DFT results

We ran r2SCAN on Ti2CH (R-3m, #166) and found that its magnetic moment per atom is 0.00 Bohr magnetons per atom.
We ran r2SCAN on intermetallic CaTbPt6 (P4/mmm, #123) (remark: 4f moments left out) and found that its magnetic moment per atom is 0.00 Bohr magnetons per atom.
When AlGeP (P3m1, #156) is calculated with r2SCAN, the magnetic moment per atom is 0.00 Bohr magnetons per atom.
We ran r2SCAN on Al9Si2O16(BO3) (Cm) and found that its magnetic moment per atom is 0.00 Bohr magnetons per atom.
We ran r2SCAN+rVV10 on Cu3TaSe4 (copper tantalum selenide) (I-42m, #121) and found that its magnetic moment per atom is 0.00 Bohr magnetons per atom.
We ran r2SCAN+rVV10 on palladium selenide (Pd8Se) (I4/mmm, #139) and found that its magnetic moment per atom is 0.00 Bohr magnetons per atom.
We ran r2SCAN on barium rhenium oxide (Ba2ReO5) (Pnma, #62) and found that its magnetic moment per atom is 0.00 Bohr magnetons per atom.
When Cu2MgSiO5 (C2/m) is calculated with r2SCAN+U, the magnetic moment per atom is 0.00 Bohr magnetons per atom.
We ran r2SCAN on chalcopyrite copper gallium telluride and found that its magnetic moment per atom is 0.00 Bohr magnetons per atom.
We ran r2SCAN on Ti2VGe2 (P4/mbm) and found that its magnetic moment per atom is 0.00 Bohr magnetons per atom.
We ran r2SCAN on Hf6NiSn2 (P-62m) and found that its magnetic moment per atom is 0.00 Bohr magnetons per atom.
We ran r2SCAN on intermetallic ZrTaOs (P4/nmm, #129) and found that its magnetic moment per atom is 0.00 Bohr magnetons per atom.
We ran r2SCAN on intermetallic Fe5Ni3 (P4/mmm, #123) and found that its magnetic moment per atom is 2.01 Bohr magnetons per atom. When Fe0.625Ni0.375 (alloy) is measured, the saturation moment per atom is 1.914 μB (2 K, mean moment, mainly fcc).
When indium niobium oxide (InNb3O9) (P21, #4) is calculated with r2SCAN+rVV10, the magnetic moment per atom is 0.00 Bohr magnetons per atom.
When scandium hafnium oxide (Sc2HfO5) (Cmc21, #36) is calculated with r2SCAN, the magnetic moment per atom is 0.00 Bohr magnetons per atom.
We ran optB86b-vdW on NOF (nitrosyl fluoride) (P212121, #19) and found that its magnetic moment per atom is 0.00 Bohr magnetons per atom.
When sinnerite (Cu6As4S9) is calculated with r2SCAN+rVV10, the magnetic moment per atom is 0.00 Bohr magnetons per atom.
We ran r2SCAN+rVV10 on ordered SnTe0.25S0.75 (P-1, #2) and found that its magnetic moment per atom is 0.00 Bohr magnetons per atom.
We ran r2SCAN on intermetallic Fe5Co4 (I4/mmm, #139) and found that its magnetic moment per atom is 2.39 Bohr magnetons per atom.
When intermetallic Ti3Pd4Zn4 (C2/m, #12) is calculated with r2SCAN, the magnetic moment per atom is 0.00 Bohr magnetons per atom.
We ran HSE06 on calcium zinc oxide (CaZn7O8) (P3m1, #156) and found that its magnetic moment per atom is 0.00 Bohr magnetons per atom.
We ran r2SCAN+D4 on Bi2GeTe4 (R-3m) and found that its magnetic moment per atom is 0.00 Bohr magnetons per atom.
When lithium tin selenide (LiSn4Se5) (C2/m, #12) is calculated with r2SCAN+rVV10, the magnetic moment per atom is 0.00 Bohr magnetons per atom.
When SrNi3S3 (P63/m) is calculated with r2SCAN+rVV10 (remark: the magnetic order is undecided), the magnetic moment per atom is 0.00 Bohr magnetons per atom.